yttrium hafnium nitride (YHf3N5) (space group Cm), helium in an interstitial position
functional: r2SCAN meta-GGA
remark: in a cell of 18 atoms
binding energy of a single interstitial He atom: -0.64 eV
ΔV on adding one He atom: 1.5 Å3

lead hafnium oxide (PbHf6O13) (space group P-1)
functional: r2SCAN meta-GGA
incompressibility: 170 GPa

Na2Ca3(O2)4 (space group C2/c)
functional: r2SCAN meta-GGA
self-trapping energy for holes: 1.22 eV
self-trapped hole level depth: 2.75 eV

iridium beryllium silicide (Ir2BeSi) (space group Fm-3m)
functional: r2SCAN meta-GGA
elastic shear modulus: 120 GPa
modulus of elasticity: 317 GPa

Mn-Ni-Ga compound Mn3Ni8Ga5 (space group Pm-3m)
functional: r2SCAN meta-GGA
density ρ: 8.51 g/cm³
formation energy ΔEcp relative to the most competing phases: 25 meV per atom
cohesive energy per atom: 4.19 eV atom⁻¹
density of states at the Fermi level: 0.65 per eV per atom

orthorhombic perovskite YGaO3(100) surface
functional: r2SCAN meta-GGA
surface energy: 1.53 J/m²

Cu2CdSiS4 (space group I-42m)
functional: HSE06 hybrid DFT
calculated band gap Eg: 2.35 eV
experimental value: Cu2CdSiS4 (wurtz-stannite, Pmn21): band gap 2.45 eV (300 K, indirect)

Cd2InGaGe2N6 (space group P2_1)
functional: r2SCAN meta-GGA
elastic shear modulus: 75 GPa
modulus of elasticity: 195 GPa

AlAsO4(100) surface (space group I4_1md)
functional: r²SCAN+rVV10
ionization energy: 8.14 eV

TaPt10Cu4 (space group I4/m)
functional: r2SCAN meta-GGA
incompressibility: 241 GPa

magnesium tin telluride (Mg22SnTe24) (space group P-42m), silver in an interstitial position
functional: r²SCAN+rVV10
remark: may include the filling of a band
binding energy of a single interstitial Ag atom: -0.26 eV

TlScO3 (space group Ibca)
functional: r2SCAN meta-GGA
calculated band gap Eg: 1.47 eV

Mg15BeO16 (space group P42/mmc)
functional: r²SCAN0
net magnetic moment μ: 0.00 Bohr magnetons per atom

strontium lanthanum bismuth telluride (Sr4LaBiTe4) (space group I4/m), (110)-oriented surface
functional: r²SCAN+rVV10
surface energy: 0.57 J/m²

Cs2LiAlAsP (space group Pbam)
functional: r²SCAN+rVV10
heat of formation: -0.79 eV atom⁻¹

Gd3Al4SiO11N (space group F222)
functional: HSE06 hybrid DFT
calculated minimum vertical gap between the valence and conduction bands: 3.93 eV

Bi23MoSbAs7Se24 (space group Cm)
functional: HSE06 hybrid DFT
calculated band gap Eg: 0.47 eV

Ga16AlSn7O39F (space group Pm), (010) surface
functional: r2SCAN meta-GGA
surface energy: 1.07 J/m²

neodymium zinc iodide (Nd3Zn2I) (space group P4/mmm)
functional: a learned potential, on a structure that the potential relaxed and DFT didn't
V_MLIP (MLIP-relaxed geometry, not DFT-relaxed): 25.79 Å3/atom
formation energy from a machine-learning potential on its own relaxed structure without DFT relaxation: -0.522 eV atom⁻¹
machine-learned force field energy above the hull of competing phases (MLFF-optimised geometry, not optimised by DFT): 65 meV per atom

Ba-Mg-Au compound Ba3MgAu5 (space group Pmmn)
functional: r2SCAN meta-GGA
net magnetic moment μ: 0.00 Bohr magnetons per atom

Y6GeV5O24 (space group P-1)
functional: r²SCAN+U
density ρ: 4.30 g/cm³
formation energy ΔEcp relative to the most competing phases: 41 meV per atom

Ba7S3F8 (space group R-3m)
functional: r²SCAN+rVV10
cell volume per atom: 23.8 Å3/atom

manganese silicide (Mn5Si3) (space group P6_3/mcm), (11-22)-oriented surface
functional: r2SCAN meta-GGA
work function Φ: 4.27 eV

zinc gallium oxide (Zn2Ga2O5) (space group Cmcm)
functional: r2SCAN meta-GGA
cell volume per atom: 11.1 Å3/atom